Simulation summary

Within WC, a neutral native Ga interstitial (Ga(i)) in GaAlN2 in P3m1, #156 (simulation box of 36 atoms) is found to have a M_tot per cell of 1 μB and a maximum atom-resolved spin moment of 0.136 μB.

Within LAK, a neutral missing Sb atom (VSb) (site 4 of 5) in Ga3Al2Sb5 in Cm, #8 (simulation box of 30 atoms) (remark: doubtful: the moment doesn't fit the electron count, so bands are partly filled on this k-mesh) is found to have a M_tot per cell of 0.667 μB and a maximum atom-resolved spin moment of 0.124 μB.

Sb replacing Ge (SbGe) in cristobalite-type GeO2 in P41212, #92 (1 out of 8) was studied in PBEsol, where its M_tot per cell equals 1 μB and its maximum atom-resolved spin moment equals 0.212 μB.

O replacing N (ON) (next to 3 Ge) in Ge3Si3N8 in P-6, #174 (6.25% O-doped) was studied in PBEsol (remark: doubtful), where its M_tot per cell equals 0.332 μB and its maximum atom-resolved spin moment equals 0.034 μB.